Simulation summary

## monoclinic Cu$_6$La$_{12}$O$_{25}$ (#5)
r2SCAN results
electron mass (at 3° from c): 0.51 m_e
electron mass (along b): 4.9 m_e
electron mass (at 3° from the normal to the bc plane): 5.3 m_e

## CsRbCuBr4 (P21/m)
r²SCAN+rVV10 results
electron mass (along b): 1.6 m_e
electron mass (at 3° from [101]): 4.3 m_e
electron mass (at 22° from a): 7.9 m_e

## orthorhombic Pa$_2$O$_5$H$_2$ (#65)
r2SCAN results
electron mass (along a): 2.4 m_e
electron mass (along b): 3.0 m_e
electron mass (along c): 30 m_e

## triclinic C$_2$H$_6$TeSBr$_4$ (#2)
r²SCAN+rVV10 results
electron mass (at 25° from [1−10]): 0.31 m_e
electron mass (at 14° from c): 1.0 m_e
electron mass (at 14° from [110]): 4.0 m_e

## Na2ScInSi4O12 (C2)
r2SCAN results
electron mass (at 2° from [10−1]): 0.51 m_e
electron mass (across that direction): 0.52 m_e

## monoclinic C$_{13}$H$_9$NOS (#4)
r²SCAN+rVV10 results
electron mass (along b): 8.6 m_e
electron mass (along a): 12 m_e

## monoclinic C$_{16}$H$_{10}$AgClN$_2$O$_4$ (#7)
r²SCAN+rVV10 results
electron mass (along c): 1.3 m_e
electron mass (along b): 5.5 m_e
electron mass (normal to the bc plane): 12 m_e

## Ca2ZrTiGe2O10 (P-1)
r2SCAN results
electron mass (along a): 1.9 m_e
electron mass (at 12° from c): 12 m_e

## tetragonal PaNa$_2$Cl$_6$ (#136)
r²SCAN+rVV10 results
electron mass (in the ab plane): 21 m_e

## Pb5(PO4)3F (P63/m)
r2SCAN results
electron mass (in the ab plane): 1.7 m_e
electron mass (along c): 1.3 m_e

## Cs3Cd(NO3)I4 (Pnma)
r²SCAN+rVV10 results
electron mass (along a): 5.3 m_e
electron mass (along c): 9.0 m_e
electron mass (along b): 9.7 m_e

## monoclinic InZnKP$_2$ (#12)
r²SCAN+rVV10 results
electron mass (along b): 0.17 m_e
electron mass (along a): 0.90 m_e
electron mass (normal to the ab plane): 2.0 m_e

## orthorhombic ZnSrOS (#63)
r2SCAN results
electron mass (along a): 0.24 m_e
electron mass (along b): 0.43 m_e
electron mass (along c): 0.60 m_e

## C7H14BrNO (P-1)
r²SCAN+rVV10 results
electron mass (at 11° from the normal to the ac plane): 3.3 m_e
electron mass (at 10° from [101]): 7.0 m_e
electron mass (at 15° from [10−1]): 12 m_e

## orthorhombic InPbI$_2$Cl (#63)
r²SCAN+rVV10 results
electron mass (along c): 0.40 m_e
electron mass (along b): 0.48 m_e
electron mass (along a): 0.52 m_e

## trigonal VCaKCl$_6$ (#163)
r²SCAN+U+rVV10 results
electron mass (in the ab plane): 12 m_e
electron mass (along c): 12 m_e